Simulation summary

Within rev-vdW-DF2, the band of the symmetric Ge-Si stretch of Si bonded to two Cl and two Ge (mixed with the symmetric Si-Cl stretch of Cl bonded to Si; one mode per cell) at the reacting site after the step SiCl2(g) → SiCl2* (at the two atoms of one dimer (bare Ge and bare Ge)) on otherwise H-covered Si(001)-2×1 (2.4 nm² cell) (remark: not checked against measurements; the product may have lower forms; less sure, as it couples to atoms that were held) is found to have an absolute IR intensity A per cell (E-field perpendicular to the surface) of 2.4 km/mol.
Within binary-encounter-Bethe (BEB) theory on G0W0 levels//ωB97X-D3(BJ), gaseous BFI (name: fluoroiodoboron) (remark: not checked against measurements) is found to have an electron energy at the ionization cross section maximum of 65 eV.
A Ga atom (with a share of the trapped electrons; neighbours O at 1.87, 1.99 and 2.01 Å; nearest metal Ga at 2.53 Å; 1.18 Å from the defect) at an O vacancy with one H 2.0 Å away (charge -1; as H on metal; the missing O was bonded to 3 Ga; the metals nearest to the vacant site are Ga at 1.2 Å, Ga at 1.5 Å, Ga at 2.9 Å, Ga at 3.3 Å and Ga at 3.5 Å) in a-Ga-Zn-O (cation ratio Ga:Zn = 5:1) was studied in DFT-r2SCAN (remark: not checked against measurements; a learned potential made the glass; metals trap two of the electrons; includes a lasting rearrangement of the glass; without the cell's charged background, about 0.2 eV higher per unit of positive charge; with the core hole its sign may differ), where its Ga 1s binding energy shift in the initial-state approximation, relative to the Ga mean in the pristine film equals 0.08 eV and its initial-state chemical shift of the Ga 1s XPS binding energy from the same atom's defect-free value equals -0.13 eV.
the reaction Ir(C2H4)2(Cp)* + O* → Ir(cyclo[CCHCHCHCH])(C2H4)2* + OH* on Ir(111) was studied in harmonic transition-state theory on rev-vdW-DF2 (remark: this method missed its lab check on barriers; an adsorbate's ring lies on the surface, and has nearly left its metal; a lower path, on which other bonds change too, may exist), where its lg(k_rev/s⁻¹) at 300 °C, site-normalised, unit coverages equals -13.2.
the aqueous cleavage of the B-O bond of [B(OH)3-OSiH3]⁻ (a cluster model of borosilicate glass) by HF (3 further explicit waters, etchant at 1 mol/L, dissociative path) was studied in ωB97M-V/C-PCM//B3LYP-D4 (remark: this method missed its lab check; the change with temperature is unreliable), where its log₁₀(k_TST/s⁻¹) per bond (80 °C, [etchant] = 1 M) equals 7.2.
Within r2SCAN+rVV10, the reaction N-H* + Si2Cl6 → N-Si(SiCl3)Cl2* + HCl (first ligand exchange; SiCl3 = trichlorosilyl) on TiN(111), with a full layer of NH in the places of the next N (0.93 nm² cell) is found to have a zero-point energy correction to the activation energy from the adsorbed state of -0.06 eV, a ZPE contribution to the saddle-point energy relative to the separated reactants of -0.05 eV, a ZPE(adsorbed state before reaction) − ZPE(separated reactants) of 0.01 eV and a zero-point energy correction to the reaction energy from the separated reactants to the separated products of -0.09 eV.
Within DFT-r2SCAN, P on C's site next to P on Si's site in 4H-SiC (space group P63mc) (on the hexagonal site of C and the quasi-cubic site of Si, net spin 0 μB at charge +2 and 1 μB at charge +1) (remark: one charge is never the lowest (negative U); the pair isn't bound at some charges; from an extrapolated curve; such barriers missed their lab check, and real ones can be far lower) is found to have an electron capture barrier E_b (classical, CCD, initial charge state q = +2) of 0.01 eV, a non-radiative electron-capture barrier by Marcus theory, starting from charge state +2 of 0.00 eV and a Marcus barrier height for hole trapping at the defect with charge +1 of 0.87 eV.
An O atom (bonded to 1 In and 2 Ga at 1.82 to 2.11 Å) in amorphous InGaZnO_x (In/Ga/Zn molar ratio 3/2/1) (pristine, quenched model 4) was studied in LAK on r2SCAN geometries (remark: such values missed their lab check; a learned potential made the glass), where its C_Q (e²qQ/h) of ¹⁷O equals 3.36 MHz.
Within r2SCAN+rVV10, the band of the wag of CH2 bonded to C and Si (mixed with the rock of CH3 bonded to C; one mode per cell) at the reacting site after the step O-H* + Si(nPr)Cl3 → O-Si(nPr)Cl2* + HCl on low-cristobalite SiO2(101) (single-silanol coverage: 4.9 nm⁻²) (slab model with a cell area of 1.6 nm²) (remark: such values missed their lab check in r2SCAN+rVV10; the product may have lower forms) is found to have a harmonic normal-mode frequency of 1223 cm⁻¹.
The band of the rock of NH2 bonded to Al (mixed with the Al-N stretch of NH2 bonded to Al; 4 modes per cell) at the reacting site after the step N-H* + N-Hf(NH2)3* → (N)2Hf(NH2)2* + NH3 (earlier: HfCl4 binds at N-H and loses Cl as HCl, then NH3 replaces the grafted group's Cl with NH2, releasing HCl (three times)) on AlN(10-10) fully covered with Al–NH2 and N–H groups (one adsorbate per top-layer Al or N) (slab model with a cell area of 0.9 nm²) was studied in r2SCAN+rVV10 (remark: the product may have lower forms), where its lowest harmonic normal-mode frequency within the band equals 706 cm⁻¹, its max. harmonic freq. in the band equals 755 cm⁻¹, its harmonic frequency ω seen with the IR field perpendicular to the surface plane equals 745 cm⁻¹ and its harmonic vibrational wavenumber for polarisation in the surface plane equals 717 cm⁻¹.
an isolated slab of 6 cation layers cut parallel to the (100) plane of β-Ga2O3 (space group C2/m) (subsurface-doped with 1 Sc for Ga per 35 Å² cell (second cation layer), 2×1, clean, cell for indices 12.2 × 3.0 × 5.8 Å) was studied in LDA on r2SCAN+rVV10 geometries (remark: not checked against measurements), where its solution energy (taking up bixbyite Sc2O3 and giving off β-Ga2O3) equals 0.285 eV per Sc and its E_vac offset change vs. undoped film (dopant-side face − far face) equals -0.17 eV.
A Ga atom (bonded to 5 O; 3.73 Å from the defect) at an O vacancy (charge 0; the missing O was bonded to 3 Ga; nearest metals Ga at 1.6 Å, Ga at 1.7 Å, Ga at 1.8 Å, Ga at 3.2 Å and Ga at 3.4 Å) in amorphous Ga2O3 was studied in HSE06 on r2SCAN geometries (remark: such values missed their lab check; a learned potential made the glass), where its ⁷¹Ga quadrupolar coupling constant C_Q equals -23.9 MHz.